First-principles data

According to hybrid DFT (HSE06), Ag2CdSe3SnTe (Ama2, orthorhombic) (remark: doubtful: it includes the strain energy of another functional's geometry) has a ΔH_f of -0.35 eV atom⁻¹.

At the BEEF-vdW level, AuPt5 (Cmmm, orthorhombic) shows a ΔH_f of 0.04 eV atom⁻¹.

According to hybrid DFT (HSE06), Mg7Pb (P-6m2) has a ΔH_f of -0.04 eV atom⁻¹.

At the hybrid DFT (HSE06) level, Al6Co3Ni2Rh (I4/mmm, tetragonal) (remark: doubtful) shows a ΔH_f of -0.77 eV atom⁻¹.

At the DFT-PBEsol level, Ag3Mo4O12 (Im-3, cubic) shows a ΔH_f of -1.57 eV atom⁻¹.

According to MACE-MPA-0 (machine-learned potential), Co2Fe4MnPd (I4/mmm, tetragonal) has a ΔH_f of 0.09 eV atom⁻¹.

At the DFT (r2SCAN) level, AgBGeSe4 (I-4, tetragonal) shows a ΔH_f of -0.23 eV atom⁻¹.

At the SCAN level, W2RuCo3 (R-3m) (remark: doubtful: it includes the strain energy of another functional's geometry) shows a ΔH_f of 0.14 eV atom⁻¹.

According to PET-MAD-S 1.6 (machine-learned potential), ordered In0.5Al0.5P0.5Sb0.5 (P2221, orthorhombic) has a ΔH_f of -0.32 eV atom⁻¹.

According to PET-OMat-S (machine-learned potential), AuNbRhZn (I-4m2, tetragonal) has a ΔH_f of -0.25 eV atom⁻¹.

According to PET-OMAD-S (machine-learned potential), PbSeSnTe (R3m, rhombohedral) (remark: doubtful: it includes the strain energy of another functional's geometry) has a ΔH_f of -0.40 eV atom⁻¹.

According to DFT-PBEsol, BaO6SbSrY (I-4, tetragonal) has a ΔH_f of -2.74 eV atom⁻¹.

At the rev-vdW-DF2 level, I6SnSr2 (R-3m, rhombohedral) shows a ΔH_f of -1.64 eV atom⁻¹.

At the WC level, LaLuMg2 (Fm-3m, cubic) shows a ΔH_f of -0.06 eV atom⁻¹.

According to SCAN, Ir2LaZn2 (I4/mmm, tetragonal) (remark: doubtful: it includes the strain energy of another functional's geometry) has a ΔH_f of -0.42 eV atom⁻¹.

According to DFT (r2SCAN), In3AlSb4 (C2/m) (C2/m order with 46% unlike pairs) (remark: doubtful: it includes the strain energy of another functional's geometry) has a ΔH_f of -0.01 eV atom⁻¹.

At the DFT (r2SCAN) level, scandium pyrogermanate (P43212, tetragonal) shows a ΔH_f of -2.75 eV atom⁻¹.

According to DFT (LDA), C10H12N2O4 (P-1, triclinic) (remark: doubtful: it includes the strain energy of another functional's geometry) has a ΔH_f of -0.50 eV atom⁻¹.

At the PET-OMat-S+D3(BJ) (machine-learned potential) level, cubic perovskite strontium lithium hydride shows a ΔH_f of -0.62 eV atom⁻¹.

According to DFT (r2SCAN), Ti6Fe7 (R-3m) (remark: doubtful: it includes the strain energy of another functional's geometry) has a ΔH_f of -0.13 eV atom⁻¹.

According to AM05, In4Sb3Se (Pmm2, orthorhombic) (remark: doubtful: it includes the strain energy of another functional's geometry) has a ΔH_f of -0.08 eV atom⁻¹.

At the vdW-DF-C09 level, Au4HfZn (F-43m, cubic) shows a ΔH_f of 0.02 eV atom⁻¹.

At the LAK level, In5MgZr4 (P4/mmm, tetragonal) (remark: doubtful: it includes the strain energy of another functional's geometry) shows a ΔH_f of -0.29 eV atom⁻¹.

According to PBEsol+D3, CsNa2Sb (Fm-3m, cubic) has a ΔH_f of -0.41 eV atom⁻¹.